Calculated properties

We ran r2SCAN+rVV10 on Sr2AuSb (Fm-3m) (remark: the crystal is unstable) and found that its energy cost of separating out antimony as the elemental solid is 1.62 eV per Sb atom.